Calculated properties

At the the mean of r2SCAN and BEEF-vdW level, O2 on V(110), with oxygen at 1/2 ML shows an O2 dissociation barrier height of 0.00 eV, a dissociative adsorption energy of O2 of -8.32 eV and a work function Φ before O2 reaches the surface of 5.43 eV.